Calculated properties

crystal  symmetry  system  functional  remark  result
alpha-quartz SiO$_2$  No. 154  Re$_{Si}$ defect, charge -1, spin 2, about C2 symmetry, nucleus: O with 2 Si at 1.59 to 1.62 Å, 3.55 Å from the atom with the most spin, mean of 2 alike  r2SCAN on HSE06 geometries  the ground state is unsure  eQV_zz/h at the ¹⁷O nucleus -5.52 MHz; spin-up minus spin-down electron count in the atom's Voronoi cell 0.006 electrons
*CH$_2$C(C)CH$_2$ + *O → *CH$_2$C(C)CH + *OH on Mo(111)  -  -  harmonic transition-state theory on RPBE//rev-vdW-DF2  -  lg(k$_f$/s⁻¹) at 200 °C, site-normalised, unit coverages 5.4; lg(k$_f$/s⁻¹) at 300 °C, site-normalised, unit coverages 6.7; lg(k$_f$/s⁻¹) at 400 °C, site-normalised, unit coverages 7.6; log10(k$_{rev}$/s⁻¹) at 300 °C, per site at unit coverages 7.0
gas-phase reaction IrCp(chd) + NH3 → Ir(NH2)(chd) + CpH  -  chd: 1,3-cyclohexadiene  transition-state theory on ωB97M-V//PBE0-D3(BJ)  not checked against measurements; the saddle lies below the separated products; the barrier from the reactants' complex may be much higher  log10 k$_{eff}$ (s⁻¹) per molecule at 100 Pa co-reactant pressure and 200 °C -17.3; log10 k$_{eff}$ (s⁻¹) per molecule at 100 Pa co-reactant pressure and 300 °C -13.9; log10 k$_{eff}$ (s⁻¹) per molecule at 100 Pa co-reactant pressure and 400 °C -11.5
aqueous Sn-O scission with HF$_2$⁻ as the etching species (Sn(OH)$_3$-OSn(OH)$_3$ cluster for SnO$_2$)  -  1 further explicit water, etchant at 1 mol/L, a path on which the metal first binds the new group  r2SCAN-D4/SMD//B3LYP-D4  this method missed its lab check; the metal has fewer neighbors than in many solids, so may react far more easily than its film; the metal may hold too few waters; with so few waters the separated reactants lie too high, so the etchant seems too reactive; ωB97M-V's barriers on metals are below measured ones; forms with a further bridge, which can be much lower, were left out  Gibbs free energy barrier at 25 °C (largest rise from the reactants or any preceding minimum) 46.1 kJ/mol; log10 of the Eyring rate constant per bond (s⁻¹) at 25 °C and 1 M etchant 4.7
aqueous cleavage of the Si-H bond of Si(OSiH3)3-H (a cluster model of silicon's native oxide) by two HF  -  3 further explicit waters, etchant at 1 mol/L, its parts already together, associative path  PBE0-D3(BJ)/SMD//B3LYP-D4  this method missed its lab check; the change with temperature is unreliable  log10 of the pseudo-first-order Eyring rate constant per bond in s⁻¹ at 80 °C and 1 mol/L preassociated etchant -2.3
Si0.5Ge0.5(100)-(2×1), with one H on each dimer atom versus amorphous SiO2 with 4.1 OH per nm²  -  initial uptake of methylsilane with no inhibitor, precursor at 10 Pa  transition-state theory on optB88-vdW//r2SCAN+rVV10 (no better than guessing on published processes)  r2SCAN+rVV10 missed its lab check on sticking probabilities; first steps on ideal surfaces, not a film's selectivity; one patch of a glass that a learned potential made; the slab has a lower form; this approach missed its lab check on selectivity  log10 of the uptake rate on H-terminated SiGe over that on SiO2 (400 °C) -3.3; log10 of the uptake rate on H-terminated SiGe over that on SiO2 (500 °C) -2.8; log10 of the uptake rate on H-terminated SiGe over that on SiO2 (600 °C) -2.3
bare Cu(111) slab  -  reaction [I]* + HfCp(NMe2)3 → NMe2* + [I]Hf(C5H5)(NMe2)2 (HfCp(NMe2)3 = (cyclopentadienyl)tris(dimethylamido)hafnium) at a full inhibitor layer of iodoethane (bound by EtI → C2H5* + I*; 2.7 per nm²), 1.48 nm² cell  r2SCAN+rVV10  not checked against measurements; from a constrained structure, not a true saddle  TS energy relative to separated reactants 1.13 eV; activation energy from the adsorbed state 1.95 eV
a-HfO$_2$ with an OH site density of 6.7 sites/nm²  -  reaction OH* + BuNH2 → C4H10N* + H2O (BuNH2 = butylamine), 1.19 nm² cell, gas at 10 Pa  transition-state theory on r2SCAN+rVV10  this method missed its lab check on sticking probabilities; one patch of a glass that a learned potential made  log10(r$_{net}$ / s⁻¹) per site at 150 °C, competing reactions neglected -5.6; log10(r$_{net}$ / s⁻¹) per site at 250 °C, competing reactions neglected -1.9; log10(r$_{net}$ / s⁻¹) per site at 350 °C, competing reactions neglected -1.0; log10(r$_{net}$ / s⁻¹) per site at 450 °C, competing reactions neglected -0.5
the aqueous cleavage of the Si-N bond of Si(NHSiH3)(OH)2-NHSiH3 (a cluster model of silicon nitride) by HF2⁻  -  3 further explicit waters, etchant at 1 mol/L, associative path  ωB97M-V/SMD//B3LYP-D4  this method missed its lab check; ωB97M-V's Si-N barriers are far below those from measured etch rates  gas-phase electronic term ΔE‡_gas of the Gibbs energy of activation at 25 °C -66.1 kJ/mol; continuum solvation term of the activation Gibbs energy ΔG‡ at 25 °C 41.8 kJ/mol; zero-point correction to the Gibbs free energy barrier at 25 °C 20.1 kJ/mol; thermal enthalpy contribution to ΔG‡ at 25 °C -3.2 kJ/mol; entropic barrier −TΔS‡ at 25 °C 61.8 kJ/mol
gas-phase EI fragmentation pathway SeO$_2$F + e⁻ → SeOF + O⁺ + 2e⁻  -  -  r2SCAN-D4//ωB97X-D3(BJ)  not checked against measurements  thermodynamic threshold energy at 0 K 16.41 eV
I⁺ + Sc + 2e⁻ channel in the electron ionization of gas-phase ScI  -  -  ωB97M-V//ωB97X-D3(BJ)  not checked against measurements; includes a large, rough spin-orbit shift; a ground state's spin is unsure  thermodynamic threshold energy at 0 K 13.21 eV
ScCl  R-3m  -  RPBE//rev-vdW-DF2  not checked against measurements; open d shells are described poorly without a U  Gibbs free energy of formation at 200 °C from solid Sc and Cl$_2$ gas at 1 bar (harmonic approximation) -1.165 eV per atom; Gibbs free energy of formation at 300 °C from solid Sc and Cl$_2$ gas at 1 bar (harmonic approximation) -1.126 eV per atom; Gibbs free energy of formation at 400 °C from solid Sc and Cl$_2$ gas at 1 bar (harmonic approximation) -1.088 eV per atom